Computed values

| crystal | symmetry | case | method | remark | result |
|---|---|---|---|---|---|
| Fe2Pd5 | C2/c | (010) surface | r²SCAN | - | vacuum work function 4.71 eV |
| COTi₂ | I4₁/amd, tetragonal | - | r²SCAN | - | D_calc 5.16 g/cc; cohesive energy (E_coh) 6.89 eV per atom; density of states at the Fermi energy 0.375 per eV per atom |
| SnCN2 | R-3m | - | HSE | - | theoretical energy band gap 1.01 eV |
| BiCLa₃ | Pm3̄m, cubic | (100) face | r²SCAN+rVV10 | - | surface energy σ 0.74 J m⁻² |
| Ti4C3As | P63/mmc | - | GGA-PBEsol | - | net magnetic moment μ 0.00 μB per atom |
| CdSiP2 | Pna21 | Ag on Cd's site | the study of a defect (r²SCAN+rVV10, against HSE06's band edges) | - | defect formation energy E_f (EF at midgap, most favorable chemical potentials) 0.17 eV |
| DyLiTe₂ | R3̄m, rhombohedral | - | r²SCAN+rVV10 | 4f moments left out | net magnetic moment μ 0.00 μB per atom |
| CuPN2 | I-42d | - | r²SCAN+rVV10 | - | D_calc 5.35 g/cc; E_compound − E_competing phases -14 meV per atom; cohesive energy (E_coh) 4.64 eV per atom |